Relaxed structures from a DFT study of interstitial C near the interface of SiO2 on 4H-SiC(11-20)

They can include metastable forms and reference structures, such as a clean host or a free molecule. Learned potentials proposed many of the starting structures, and made any amorphous part.

A periodic cell (C81H4O57Si106, charge -2), relaxed in HSE06:
248
Lattice="10.6618 0 0 0 10.0772 0 0.455 0.5969 26.1351" pbc="T T T"
C 8.145 2.094 0.517
Si 2.848 0.123 0.597
C 2.867 2.052 0.567
C 4.598 7.05 0.644
C 6.467 9.497 0.592
Si 8.165 0.185 0.712
Si 4.612 5.164 0.726
C 10.091 7.2 0.725
Si 6.389 7.598 0.664
C 1.116 9.488 0.663
Si 1.064 2.615 0.757
Si 6.372 2.703 0.773
C 0.975 4.508 0.766
C 6.377 4.573 0.823
Si 9.964 5.329 0.798
Si 1.22 7.647 0.872
Si 0.179 0.142 2.137
Si 9.068 2.704 2.141
Si 5.501 0.122 2.15
C 0.16 2.025 2.218
C 5.504 2.011 2.244
Si 3.736 2.639 2.181
C 3.723 4.523 2.229
C 7.316 7.085 2.212
Si 3.761 7.689 2.24
Si 9.092 7.752 2.236
C 3.729 9.591 2.152
C 9.065 9.637 2.208
C 9.067 4.598 2.269
Si 1.949 5.133 2.289
Si 7.291 5.203 2.319
C 2.027 7 2.34
C 1.079 9.569 3.609
Si 2.851 0.136 3.719
C 2.834 2.034 3.712
C 8.174 2.067 3.705
C 6.43 9.595 3.693
Si 8.186 0.175 3.755
Si 1.045 2.648 3.772
Si 6.4 2.661 3.775
C 1.046 4.522 3.796
C 6.384 4.553 3.808
Si 4.61 5.182 3.779
Si 9.948 5.186 3.819
C 4.656 7.076 3.753
C 9.949 7.092 3.781
Si 1.081 7.688 3.803
Si 6.419 7.715 3.761
C 0.145 2.004 5.236
C 3.801 9.593 5.223
Si 0.19 10.186 5.178
Si 5.53 0.15 5.252
C 5.52 2.042 5.291
Si 3.737 2.669 5.27
Si 9.069 2.665 5.292
C 3.723 4.549 5.296
C 9.042 4.557 5.333
Si 7.269 5.191 5.343
C 1.971 6.995 5.289
C 7.275 7.089 5.312
Si 3.721 7.711 5.287
Si 9.055 7.719 5.329
C 9.05 9.604 5.306
Si 1.924 5.113 5.354
C 1.254 9.378 6.397
C 2.894 2.052 6.774
Si 4.576 5.195 6.846
C 4.587 7.093 6.838
Si 1.07 7.636 6.794
Si 6.36 7.733 6.84
C 6.379 9.62 6.83
Si 2.831 10.226 6.783
Si 8.175 0.179 6.866
C 8.153 2.072 6.855
Si 0.989 2.252 6.948
Si 6.365 2.674 6.852
C 1.021 4.5 6.883
C 6.356 4.569 6.867
Si 9.942 5.172 6.876
C 9.917 7.089 6.87
C 0.899 0.385 7.319
Si 3.662 2.678 8.339
C 5.452 2.062 8.397
Si 8.949 2.753 8.444
C 3.677 4.572 8.387
C 8.979 4.622 8.41
Si 1.885 5.182 8.387
Si 7.22 5.233 8.397
C 1.896 7.103 8.409
C 7.228 7.119 8.39
Si 3.668 7.727 8.362
Si 9.016 7.737 8.4
C 3.662 9.601 8.369
Si 5.436 10.242 8.367
C 8.929 9.615 8.472
C 10.65 2.21 8.636
Si 10.609 0.328 8.723
C 2.741 2.08 9.896
Si 6.295 2.699 9.948
C 6.326 4.591 9.942
Si 4.55 5.213 9.92
Si 9.894 5.227 9.932
C 4.558 7.103 9.907
C 9.893 7.117 9.946
Si 0.998 7.745 9.943
Si 6.327 7.74 9.912
C 6.279 9.625 9.947
Si 2.712 10.262 9.876
C 8.048 2.08 9.973
Si 0.973 2.76 10.033
C 1.016 4.629 9.987
Si 8.038 10.258 9.964
C 0.951 9.618 10.09
Si 3.62 2.691 11.427
Si 3.668 7.74 11.422
C 5.392 2.083 11.498
Si 8.964 2.705 11.485
C 3.663 4.576 11.471
C 9.003 4.595 11.473
Si 1.907 5.247 11.496
Si 7.225 5.223 11.462
C 1.902 7.129 11.488
C 7.248 7.121 11.45
Si 9.018 7.759 11.467
C 3.62 9.627 11.455
C 8.957 9.645 11.504
Si 5.378 10.268 11.46
C 10.733 2.101 11.597
Si 10.741 10.275 11.576
C 2.692 2.053 12.926
C 4.616 7.057 12.905
Si 6.347 7.761 12.947
C 8.039 2.067 13.03
Si 6.286 2.704 13.04
C 6.344 4.589 13.027
Si 4.564 5.179 12.998
Si 9.92 5.251 12.976
C 9.923 7.134 13.02
Si 1.043 7.768 13.027
C 6.258 9.65 13.001
Si 2.724 10.249 12.993
Si 8.038 10.247 13.017
Si 0.978 2.746 13.107
C 1.051 4.646 13.076
C 0.962 9.638 13.101
Si 3.532 2.617 14.432
Si 3.825 7.705 14.395
Si 8.94 2.753 14.462
C 9.002 4.634 14.492
Si 7.251 5.324 14.493
C 7.228 7.184 14.501
Si 8.988 7.725 14.531
C 3.678 9.546 14.492
C 8.946 9.581 14.506
C 5.316 2.063 14.573
C 10.689 2.064 14.641
C 3.691 4.521 14.594
Si 1.957 5.351 14.607
C 2.045 7.228 14.55
Si 5.402 10.243 14.577
Si 10.659 10.238 14.572
H 8.444 9.939 15.411
H 2.848 2.122 15.644
O 4.724 7.297 15.742
O 0.927 5.089 15.843
O 3.003 9.519 15.793
O 6.159 9.495 15.84
O 5.451 2.717 15.867
O 6.397 5.039 15.862
Si 9.982 5.343 15.916
O 9.658 6.947 15.866
O 0.507 9.478 15.935
O 8.42 2.379 15.997
O 0.303 2.466 16.028
Si 4.96 4.301 15.975
Si 6.26 7.85 15.957
Si 1.747 8.434 15.96
Si 9.653 2.852 16.958
O 9.572 4.468 17.236
O 4.341 4.61 17.428
O 6.912 7.527 17.419
O 1.668 7.624 17.352
O 9.665 2.11 18.358
Si 1.731 7.796 18.943
Si 7.155 8.143 18.901
Si 4.552 4.264 18.975
O 8.601 8.889 18.973
O 3.31 8.021 19.234
O 5.852 9.076 19.166
O 4.041 2.782 19.276
O 6.115 4.323 19.355
O 0.629 8.917 19.352
O 3.673 10.417 19.614
O 1.396 6.475 19.826
Si 9.315 2.124 19.923
O 3.724 5.282 19.89
Si 4.397 9.025 19.862
Si 9.834 9.213 19.995
O 7.199 7.084 20.111
Si 3.319 1.743 20.244
O 1.738 2.034 20.247
O 7.765 2.457 20.168
O 9.695 0.667 20.452
Si 6.873 3.705 20.644
O 10.173 3.202 20.754
Si 2.46 5.709 20.787
Si 1.001 2.993 21.318
O 7.745 4.88 21.303
O 1.725 4.429 21.413
O 9.737 8.407 21.379
O 4.588 8.662 21.42
Si 7.177 6.363 21.557
O 5.81 3.26 21.747
O 3.764 1.761 21.79
O 3.025 6.623 21.999
O 5.655 6.362 22.109
Si 4.417 7.369 22.378
Si 5.034 2.204 22.67
O 8.102 7.021 22.696
O 1.053 2.301 22.781
Si 9.003 8.352 22.813
O 5.962 0.941 22.977
O 8.028 9.591 23.117
Si 7.245 0.672 23.931
O 8.133 2.027 23.928
O 4.443 7.86 23.9
O 4.56 2.889 24.029
O 10.087 3.76 24.047
O 10.143 8.246 23.952
Si 0.905 3.129 24.166
O 2.272 4.011 24.33
O 7.645 4.548 24.442
Si 8.697 3.294 24.772
Si 3.677 3.649 25.135
Si 4.005 8.319 25.382
Si 10.345 8.951 25.393
O 1.028 9.902 25.445
O 6.534 10.457 25.373
O 4.368 5.071 25.527
Si 7.813 5.766 25.532
O 7.496 7.384 25.465
O 3.924 9.956 25.451
O 9.206 10.1 25.515
O 0.815 2.426 25.612
H 6.061 2.88 25.73
O 9.421 5.612 25.694
O 2.518 7.709 25.683
H 1.953 5.518 26.037

A periodic cell (C81H4O57Si106, charge -2), relaxed in HSE06:
248
Lattice="10.6618 0 0 0 10.0772 0 0.455 0.5969 26.1351" pbc="T T T"
C 8.145 2.096 0.492
Si 2.845 0.128 0.612
C 2.868 2.054 0.571
C 4.595 7.054 0.646
C 6.462 9.5 0.587
Si 8.166 0.188 0.677
Si 4.614 5.166 0.725
C 10.091 7.199 0.709
Si 6.389 7.6 0.66
C 1.124 9.491 0.719
Si 1.067 2.616 0.769
Si 6.372 2.704 0.764
C 0.978 4.511 0.769
C 6.379 4.574 0.816
Si 9.963 5.33 0.783
Si 1.215 7.647 0.877
Si 5.496 0.124 2.149
Si 9.062 2.706 2.117
Si 0.175 0.144 2.199
C 0.161 2.03 2.24
C 5.503 2.013 2.238
Si 3.741 2.643 2.181
C 3.726 4.528 2.231
C 7.316 7.086 2.207
Si 3.763 7.69 2.245
Si 9.094 7.752 2.216
C 3.722 9.593 2.17
C 9.067 9.635 2.156
C 9.07 4.599 2.251
Si 1.952 5.138 2.287
Si 7.294 5.202 2.313
C 2.027 7.008 2.351
Si 2.852 0.142 3.735
Si 8.184 0.171 3.695
C 2.835 2.035 3.718
C 8.175 2.063 3.659
C 9.959 7.09 3.749
C 1.081 9.584 3.722
C 6.411 9.595 3.691
Si 1.051 2.651 3.785
Si 6.398 2.655 3.774
C 1.056 4.534 3.801
C 6.389 4.549 3.803
Si 4.62 5.177 3.782
Si 9.951 5.194 3.801
C 4.659 7.075 3.758
Si 1.077 7.697 3.81
Si 6.427 7.714 3.763
C 9.053 9.601 5.178
Si 0.173 0.137 5.276
Si 5.531 0.143 5.276
C 0.167 2.033 5.294
C 5.501 2.037 5.293
Si 3.731 2.659 5.279
Si 9.05 2.675 5.25
C 3.723 4.552 5.304
C 9.051 4.551 5.296
Si 1.945 5.177 5.332
Si 7.281 5.184 5.34
C 1.97 7.067 5.319
C 7.289 7.083 5.303
Si 3.742 7.703 5.298
Si 9.066 7.718 5.3
C 3.768 9.589 5.253
C 8.142 2.049 6.716
C 2.846 2.04 6.804
Si 1.056 2.658 6.844
Si 6.4 2.664 6.842
C 9.968 7.001 6.79
C 4.607 7.084 6.84
Si 1.056 7.7 6.838
C 1.154 9.582 6.758
C 6.388 9.59 6.834
Si 2.878 10.224 6.796
Si 8.175 10.226 6.794
C 1.056 4.538 6.85
C 6.374 4.558 6.861
Si 9.921 5.119 6.87
Si 4.604 5.189 6.855
Si 6.393 7.715 6.85
C 9.304 9.372 7.955
Si 9.075 7.632 8.315
Si 0.219 10.194 8.291
C 0.205 2.017 8.354
C 5.487 2.067 8.403
Si 3.698 2.668 8.366
C 9.02 4.5 8.398
C 3.691 4.562 8.384
Si 1.911 5.188 8.393
Si 7.277 5.172 8.405
C 1.921 7.09 8.392
C 7.258 7.091 8.394
Si 3.697 7.728 8.368
C 3.712 9.615 8.374
Si 5.519 10.248 8.402
Si 8.962 2.26 8.451
C 8.688 0.387 8.719
C 2.78 2.053 9.902
Si 0.99 2.67 9.912
C 1.014 4.563 9.934
C 6.315 4.619 9.946
Si 4.556 5.224 9.921
Si 9.885 5.174 9.904
C 4.565 7.107 9.905
C 9.902 7.088 9.933
Si 1.001 7.724 9.916
Si 6.352 7.731 9.925
C 0.983 9.61 9.924
Si 2.767 10.237 9.906
Si 6.275 2.748 9.99
C 6.236 9.603 10.024
C 7.979 2.209 10.147
Si 7.911 0.325 10.227
Si 3.617 2.687 11.442
Si 3.663 7.721 11.423
Si 10.71 10.274 11.446
C 5.37 2.076 11.525
C 10.724 2.095 11.503
Si 8.958 2.756 11.544
C 3.66 4.573 11.463
C 9.018 4.624 11.497
Si 1.892 5.212 11.466
Si 7.232 5.222 11.468
C 1.893 7.103 11.462
C 7.251 7.112 11.462
Si 9.016 7.746 11.462
C 3.599 9.605 11.487
Si 5.346 10.257 11.505
C 8.945 9.622 11.579
C 2.677 2.047 12.924
C 4.618 7.048 12.899
C 6.346 4.582 13.031
Si 4.566 5.171 12.994
Si 9.922 5.264 12.986
C 9.922 7.137 13.03
Si 1.033 7.764 13
Si 6.351 7.759 12.954
C 0.935 9.638 13.013
C 6.253 9.648 13.031
Si 2.695 10.244 12.997
C 8.041 2.062 13.082
Si 0.963 2.731 13.051
Si 6.286 2.696 13.056
C 1.044 4.632 13.053
Si 8.04 10.24 13.085
Si 3.517 2.611 14.431
Si 3.823 7.7 14.385
Si 8.938 2.753 14.493
C 9.005 4.634 14.507
Si 7.251 5.319 14.499
C 2.043 7.224 14.525
C 7.228 7.179 14.51
Si 8.989 7.723 14.545
C 3.666 9.541 14.496
Si 10.651 10.23 14.52
C 5.302 2.059 14.585
C 10.682 2.055 14.603
C 3.687 4.515 14.585
Si 1.958 5.343 14.58
C 8.939 9.574 14.562
Si 5.389 10.239 14.594
H 8.492 9.929 15.495
H 2.832 2.118 15.642
O 4.719 7.281 15.731
O 0.936 5.092 15.823
O 3.027 9.482 15.816
O 5.433 2.713 15.88
O 6.391 5.03 15.865
Si 9.992 5.344 15.92
O 9.663 6.946 15.881
Si 1.752 8.418 15.945
O 0.54 9.485 15.874
O 6.136 9.486 15.861
O 8.455 2.378 16.04
O 0.339 2.462 15.986
Si 4.949 4.3 15.972
Si 6.251 7.841 15.96
Si 9.717 2.848 16.959
O 9.624 4.462 17.248
O 1.646 7.62 17.344
O 4.326 4.619 17.424
O 6.897 7.514 17.426
O 9.767 2.109 18.364
Si 1.722 7.798 18.933
Si 7.147 8.143 18.9
Si 4.543 4.271 18.969
O 8.594 8.886 18.965
O 3.303 8.025 19.22
O 5.846 9.08 19.164
O 4.044 2.784 19.271
O 0.624 8.923 19.343
O 6.104 4.343 19.351
O 3.665 10.418 19.622
O 1.391 6.485 19.832
Si 9.338 2.128 19.909
O 3.712 5.279 19.892
Si 4.39 9.025 19.854
Si 9.827 9.214 19.985
O 7.785 2.485 20.1
O 7.192 7.097 20.123
Si 3.32 1.75 20.242
O 1.739 2.045 20.254
O 9.676 0.664 20.45
Si 6.885 3.71 20.619
O 10.171 3.194 20.782
Si 2.452 5.713 20.791
Si 1.004 2.995 21.332
O 7.747 4.884 21.294
O 1.715 4.437 21.426
O 9.738 8.404 21.369
O 4.583 8.656 21.413
Si 7.182 6.365 21.561
O 5.844 3.236 21.733
O 3.766 1.778 21.788
O 3.026 6.62 22.005
O 5.662 6.367 22.127
Si 4.417 7.37 22.378
Si 5.044 2.205 22.662
O 8.118 7.013 22.7
O 1.066 2.295 22.794
Si 9.011 8.352 22.805
O 5.949 0.929 22.98
O 8.02 9.581 23.102
Si 7.241 0.661 23.923
O 8.12 2.025 23.912
O 4.435 7.873 23.901
O 10.162 8.267 23.94
O 4.57 2.904 24.019
O 10.086 3.752 24.04
Si 0.904 3.125 24.174
O 2.271 4.008 24.34
O 7.641 4.551 24.43
Si 8.688 3.292 24.753
Si 3.682 3.649 25.132
Si 4.003 8.327 25.383
Si 10.337 8.96 25.391
O 6.524 10.455 25.368
O 4.365 5.073 25.53
Si 7.813 5.767 25.52
O 7.492 7.386 25.461
O 0.998 9.937 25.513
O 3.917 9.963 25.466
O 9.175 10.092 25.47
O 0.808 2.436 25.629
H 6.056 2.882 25.724
O 9.423 5.617 25.676
O 2.513 7.724 25.686
H 1.96 5.51 26.038

A periodic cell (C81H4O57Si106, net moment 2 μB), relaxed in HSE06:
248
Lattice="10.6618 0 0 0 10.0772 0 0.455 0.5969 26.1351" pbc="T T T"
C 8.12 2.134 0.516
Si 2.827 0.172 0.588
C 2.846 2.098 0.571
C 6.444 9.537 0.592
Si 8.14 0.229 0.701
Si 1.045 2.667 0.746
Si 4.591 5.209 0.719
C 4.572 7.095 0.655
C 10.071 7.246 0.733
Si 6.364 7.639 0.66
C 1.097 9.536 0.669
Si 6.348 2.745 0.762
C 0.956 4.562 0.769
C 6.354 4.614 0.819
Si 9.941 5.377 0.786
Si 1.196 7.696 0.884
Si 0.151 0.196 2.121
Si 5.48 0.167 2.137
Si 9.039 2.748 2.12
C 0.139 2.082 2.225
C 5.478 2.055 2.246
Si 3.715 2.689 2.171
C 3.7 4.574 2.233
C 7.29 7.125 2.218
Si 3.739 7.738 2.241
Si 9.066 7.793 2.227
C 3.706 9.64 2.158
C 9.044 9.68 2.207
C 9.044 4.64 2.265
Si 1.932 5.197 2.278
Si 7.267 5.243 2.307
C 2.002 7.064 2.374
C 1.054 9.633 3.623
Si 2.834 0.192 3.703
Si 8.158 0.206 3.736
C 2.809 2.087 3.727
C 8.146 2.099 3.695
Si 1.029 2.731 3.75
C 6.407 9.628 3.69
Si 6.37 2.701 3.765
C 1.034 4.602 3.802
C 6.36 4.592 3.807
Si 4.591 5.228 3.77
Si 9.921 5.232 3.805
C 4.622 7.123 3.77
C 9.927 7.133 3.782
Si 1.043 7.748 3.824
Si 6.396 7.748 3.759
Si 0.123 0.295 5.066
Si 5.535 0.178 5.242
C 0.108 2.148 5.246
C 3.793 9.629 5.215
C 5.494 2.073 5.296
Si 3.723 2.727 5.266
Si 9.004 2.721 5.264
C 3.702 4.607 5.303
C 9.006 4.587 5.317
Si 1.918 5.206 5.342
Si 7.242 5.225 5.335
C 7.259 7.123 5.309
Si 3.709 7.743 5.312
Si 9.043 7.733 5.324
C 9.058 9.638 5.296
C 1.909 7.126 5.381
C 1.291 10.018 6.359
Si 3.001 0.283 6.734
C 2.876 2.143 6.818
C 8.141 2.068 6.827
Si 1.032 2.62 6.84
C 4.584 7.106 6.845
Si 6.361 7.73 6.847
C 6.368 9.62 6.824
Si 8.15 0.176 6.851
Si 6.361 2.685 6.851
C 1.02 4.54 6.881
C 6.354 4.576 6.865
Si 9.881 5.147 6.87
Si 4.581 5.21 6.858
C 9.849 7.014 6.872
Si 0.978 7.501 6.974
C 0.761 9.234 7.347
C 3.656 9.612 8.347
C 10.783 2.008 8.413
C 5.473 2.051 8.395
Si 3.71 2.697 8.385
Si 9.007 2.66 8.396
C 9.007 4.541 8.411
C 3.707 4.565 8.403
Si 1.922 5.134 8.441
Si 7.234 5.192 8.407
C 7.224 7.086 8.395
Si 3.676 7.709 8.376
Si 8.992 7.701 8.409
Si 5.459 10.235 8.38
C 1.934 6.998 8.477
C 8.912 9.596 8.451
Si 10.659 10.207 8.626
C 2.782 2.046 9.898
C 8.105 2.045 9.942
Si 6.336 2.675 9.95
C 6.348 4.564 9.946
Si 4.575 5.2 9.941
Si 9.905 5.182 9.936
C 4.571 7.093 9.912
C 9.906 7.082 9.937
Si 6.341 7.713 9.93
C 6.295 9.601 9.944
Si 2.764 10.233 9.918
Si 1.001 2.654 9.967
C 1.012 4.533 9.969
Si 1.021 7.696 9.976
Si 8.056 10.23 9.97
C 0.992 9.594 10.069
Si 3.652 2.664 11.44
Si 3.681 7.698 11.443
C 5.426 2.051 11.489
C 10.754 2.057 11.537
Si 8.986 2.673 11.48
C 3.682 4.547 11.47
C 9.019 4.562 11.469
Si 1.914 5.184 11.499
Si 7.243 5.193 11.476
C 1.912 7.076 11.498
C 7.261 7.089 11.454
Si 9.031 7.718 11.477
C 3.646 9.588 11.463
C 8.977 9.604 11.49
Si 5.405 10.236 11.473
Si 10.757 10.237 11.565
C 2.714 2.019 12.918
C 4.631 7.022 12.91
C 8.063 2.031 13.011
Si 6.31 2.672 13.046
C 6.361 4.556 13.027
Si 4.58 5.144 13.014
Si 9.934 5.215 12.983
C 9.936 7.097 13.019
Si 1.055 7.725 13.043
Si 6.363 7.726 12.963
C 6.277 9.616 13.001
Si 2.74 10.216 13.004
Si 8.056 10.211 13.016
Si 0.997 2.707 13.082
C 1.063 4.603 13.069
C 0.977 9.601 13.081
Si 3.549 2.582 14.438
Si 3.839 7.67 14.409
Si 8.958 2.718 14.455
C 9.017 4.597 14.488
Si 7.267 5.289 14.503
C 7.241 7.148 14.508
Si 9 7.688 14.54
C 3.693 9.511 14.496
C 8.962 9.544 14.498
C 5.335 2.029 14.573
C 10.703 2.025 14.614
C 3.706 4.484 14.594
Si 1.975 5.313 14.613
C 2.059 7.192 14.555
Si 5.42 10.21 14.588
Si 10.673 10.202 14.564
H 8.462 9.909 15.402
H 2.853 2.072 15.636
O 4.74 7.259 15.744
O 0.941 5.049 15.838
O 3.022 9.479 15.794
O 6.178 9.457 15.839
O 5.454 2.68 15.867
O 6.412 4.996 15.862
Si 9.997 5.304 15.921
O 9.678 6.909 15.861
O 0.527 9.447 15.917
O 8.437 2.332 15.978
O 0.316 2.436 15.996
Si 4.971 4.268 15.99
Si 6.275 7.813 15.977
Si 1.762 8.399 15.977
Si 9.668 2.806 16.95
O 9.581 4.422 17.227
O 4.342 4.594 17.426
O 6.924 7.49 17.431
O 1.662 7.598 17.363
O 9.68 2.068 18.348
Si 7.151 8.127 18.914
Si 4.542 4.28 18.988
Si 1.715 7.798 18.959
O 8.591 8.88 18.973
O 5.841 9.052 19.149
O 3.288 8.046 19.24
O 4.007 2.812 19.297
O 0.61 8.921 19.345
O 6.106 4.338 19.36
O 3.711 10.438 19.628
O 1.382 6.484 19.849
Si 9.311 2.119 19.914
O 3.723 5.322 19.88
Si 4.397 9.028 19.865
Si 9.819 9.214 19.996
O 7.764 2.473 20.143
O 7.192 7.086 20.139
Si 3.308 1.75 20.256
O 1.72 2.003 20.259
O 9.67 0.665 20.463
Si 6.874 3.713 20.641
O 10.17 3.204 20.737
Si 2.456 5.713 20.793
Si 0.993 2.989 21.309
O 7.74 4.88 21.323
O 1.739 4.413 21.403
O 9.721 8.409 21.383
O 4.592 8.655 21.422
Si 7.172 6.361 21.582
O 5.813 3.259 21.745
O 3.734 1.788 21.81
O 3.02 6.615 22.018
O 5.654 6.363 22.151
Si 4.409 7.37 22.383
Si 5.016 2.224 22.668
O 8.096 7.024 22.726
O 1.025 2.319 22.79
Si 8.989 8.363 22.813
O 5.928 0.952 22.991
O 8.013 9.6 23.134
Si 7.22 0.686 23.921
O 8.107 2.045 23.935
O 4.417 7.882 23.909
O 4.553 2.925 24.034
O 10.132 8.274 23.96
O 10.062 3.796 24.055
Si 0.878 3.156 24.16
O 2.243 4.043 24.344
O 7.615 4.576 24.447
Si 8.669 3.322 24.753
Si 3.66 3.689 25.119
Si 3.982 8.357 25.376
Si 10.329 8.99 25.385
O 6.512 10.487 25.378
O 4.341 5.112 25.534
Si 7.79 5.807 25.515
O 7.469 7.426 25.471
O 1.013 9.943 25.459
O 3.903 9.995 25.46
O 9.193 10.137 25.523
O 0.786 2.469 25.624
H 6.03 2.907 25.733
O 9.397 5.663 25.69
O 2.501 7.747 25.716
H 1.932 5.564 26.035

A periodic cell (C81H4O57Si106, charge +1, net moment 1 μB), relaxed in HSE06:
248
Lattice="10.6618 0 0 0 10.0772 0 0.455 0.5969 26.1351" pbc="T T T"
C 8.125 2.143 0.519
Si 2.823 0.178 0.608
C 2.848 2.099 0.581
C 4.575 7.1 0.643
Si 6.364 7.647 0.646
C 6.439 9.547 0.593
Si 8.141 0.242 0.689
Si 4.595 5.211 0.716
C 10.08 7.246 0.702
C 1.101 9.539 0.731
Si 1.047 2.66 0.758
Si 6.352 2.752 0.762
C 0.959 4.556 0.778
C 6.359 4.622 0.823
Si 9.949 5.378 0.782
Si 1.202 7.696 0.86
Si 5.467 0.175 2.139
Si 9.043 2.764 2.116
Si 0.149 0.199 2.2
Si 3.718 2.69 2.174
C 3.709 4.574 2.24
C 7.303 7.134 2.205
Si 3.75 7.736 2.224
Si 9.071 7.801 2.166
C 3.696 9.639 2.183
C 9.036 9.689 2.206
C 0.14 2.082 2.254
C 5.481 2.063 2.252
C 9.053 4.65 2.274
Si 1.938 5.186 2.277
Si 7.275 5.249 2.305
C 2.015 7.055 2.342
Si 2.828 0.188 3.732
Si 8.125 0.27 3.699
C 2.815 2.08 3.733
C 8.145 2.139 3.692
C 4.664 7.117 3.742
C 9.949 7.138 3.714
Si 6.41 7.76 3.734
C 1.051 9.629 3.747
C 6.378 9.644 3.704
Si 1.034 2.703 3.78
Si 6.365 2.716 3.771
C 1.038 4.589 3.813
C 6.378 4.605 3.82
Si 4.606 5.218 3.774
Si 9.933 5.229 3.811
Si 1.081 7.742 3.782
Si 8.974 7.915 5.084
C 9.004 9.744 5.236
Si 0.159 0.205 5.275
Si 5.49 0.185 5.268
C 0.149 2.079 5.312
C 5.488 2.075 5.306
Si 3.711 2.697 5.28
Si 9.026 2.684 5.28
C 3.713 4.583 5.313
Si 1.943 5.202 5.328
Si 7.274 5.227 5.347
C 2.038 7.099 5.268
C 7.295 7.139 5.31
Si 3.785 7.738 5.267
C 3.72 9.628 5.277
C 9.043 4.578 5.353
C 10.203 7.508 6.377
Si 2.853 0.201 6.828
Si 8.122 0.172 6.827
C 2.829 2.075 6.826
C 8.133 2.055 6.838
C 4.604 7.104 6.834
Si 1.299 7.829 6.77
C 6.357 9.617 6.828
C 1.07 9.675 6.829
Si 1.045 2.654 6.859
Si 6.358 2.688 6.855
C 1.052 4.544 6.87
C 6.366 4.583 6.869
Si 4.59 5.207 6.856
Si 6.37 7.735 6.854
Si 9.906 4.947 6.968
C 9.71 6.731 7.299
C 10.785 2.034 8.4
C 5.464 2.059 8.394
Si 8.989 2.606 8.427
Si 3.689 2.687 8.382
C 3.691 4.576 8.393
Si 1.914 5.198 8.405
Si 7.221 5.169 8.43
C 1.914 7.105 8.37
C 7.156 7.076 8.439
Si 3.711 7.72 8.382
C 3.691 9.608 8.375
C 9.006 9.577 8.372
Si 5.465 10.241 8.383
Si 10.8 10.22 8.391
C 8.974 4.456 8.475
Si 8.863 7.719 8.599
C 2.78 2.046 9.899
C 1.018 4.564 9.941
Si 4.564 5.185 9.947
C 4.547 7.078 9.923
Si 1.012 7.715 9.929
C 1.003 9.6 9.929
C 6.325 9.595 9.929
Si 2.785 10.229 9.919
Si 8.1 10.214 9.945
C 8.096 2.01 9.954
Si 1.004 2.669 9.953
Si 6.328 2.662 9.958
C 6.338 4.55 9.959
Si 9.896 5.162 9.961
C 9.897 7.07 9.99
Si 6.3 7.71 9.968
Si 3.649 2.662 11.445
Si 3.668 7.696 11.45
C 5.423 2.046 11.491
C 10.758 2.06 11.509
Si 8.984 2.66 11.486
C 3.674 4.544 11.471
C 9.012 4.549 11.484
Si 1.909 5.191 11.49
Si 7.235 5.183 11.491
C 1.897 7.085 11.459
C 7.254 7.083 11.466
Si 9.024 7.711 11.526
C 3.656 9.586 11.459
C 8.992 9.593 11.469
Si 5.42 10.235 11.47
Si 10.767 10.237 11.48
C 2.713 2.016 12.915
C 4.624 7.017 12.908
C 8.063 2.025 13.01
C 6.356 4.55 13.034
Si 4.575 5.139 13.02
Si 9.929 5.206 12.998
C 9.933 7.089 13.041
Si 1.05 7.725 13.024
Si 6.357 7.72 12.978
C 0.977 9.601 13.01
C 6.282 9.61 12.995
Si 2.743 10.215 12.996
Si 8.06 10.207 13.004
Si 0.997 2.704 13.07
Si 6.308 2.667 13.052
C 1.059 4.602 13.056
Si 3.546 2.577 14.442
Si 3.836 7.667 14.408
Si 8.957 2.712 14.46
C 9.012 4.591 14.497
Si 7.263 5.283 14.515
C 7.237 7.143 14.516
C 2.056 7.19 14.534
C 3.691 9.508 14.489
C 8.964 9.539 14.479
Si 10.674 10.201 14.515
C 5.333 2.025 14.573
C 10.703 2.022 14.595
C 3.7 4.479 14.594
Si 1.972 5.311 14.607
Si 8.996 7.683 14.56
Si 5.419 10.206 14.588
H 8.475 9.926 15.38
H 2.848 2.062 15.635
O 4.735 7.253 15.739
O 0.937 5.048 15.827
O 3.033 9.465 15.793
O 6.176 9.452 15.834
O 5.448 2.675 15.867
O 6.405 4.99 15.868
Si 9.995 5.298 15.933
O 9.67 6.903 15.877
O 0.539 9.445 15.858
O 8.447 2.315 15.98
O 0.324 2.423 15.976
Si 4.963 4.262 15.999
Si 6.269 7.808 15.986
Si 1.763 8.393 15.966
Si 9.683 2.788 16.949
O 9.591 4.404 17.229
O 4.329 4.592 17.428
O 6.921 7.484 17.434
O 1.644 7.601 17.352
O 9.707 2.053 18.347
Si 7.151 8.132 18.916
Si 4.536 4.293 18.994
Si 1.71 7.809 18.952
O 8.59 8.886 18.959
O 5.84 9.057 19.136
O 3.284 8.061 19.214
O 4.003 2.826 19.311
O 0.607 8.936 19.331
O 6.101 4.357 19.36
O 3.713 10.45 19.621
Si 4.394 9.036 19.849
Si 9.314 2.122 19.91
O 3.717 5.341 19.879
O 1.38 6.501 19.852
Si 9.816 9.222 19.986
O 7.767 2.491 20.114
O 7.197 7.101 20.147
Si 3.305 1.755 20.26
O 1.717 2.006 20.265
O 9.656 0.667 20.468
Si 6.876 3.722 20.631
O 10.168 3.206 20.74
Si 2.451 5.725 20.796
Si 0.992 2.996 21.311
O 7.739 4.885 21.324
O 1.736 4.422 21.405
O 9.719 8.409 21.369
O 4.588 8.658 21.405
Si 7.179 6.368 21.585
O 5.82 3.253 21.737
O 3.731 1.79 21.815
O 3.021 6.622 22.023
O 5.661 6.374 22.158
Si 4.412 7.379 22.372
Si 5.018 2.227 22.662
O 8.11 7.024 22.733
O 1.025 2.325 22.796
Si 8.996 8.37 22.8
O 5.925 0.951 22.992
O 8.013 9.601 23.134
Si 7.217 0.686 23.916
O 8.105 2.045 23.942
O 4.427 7.909 23.897
O 10.153 8.305 23.941
O 4.559 2.928 24.035
O 10.064 3.8 24.062
Si 0.879 3.157 24.165
O 2.243 4.042 24.357
O 7.612 4.579 24.449
Si 8.668 3.327 24.746
Si 3.664 3.687 25.116
Si 3.986 8.371 25.36
Si 10.332 9.006 25.372
O 6.506 10.495 25.38
O 4.341 5.11 25.542
Si 7.792 5.811 25.511
O 7.477 7.431 25.47
O 0.995 9.979 25.523
O 3.898 10.007 25.48
O 9.177 10.133 25.517
O 0.781 2.475 25.638
H 6.032 2.908 25.736
O 9.397 5.658 25.698
O 2.499 7.765 25.686
H 1.938 5.549 26.04
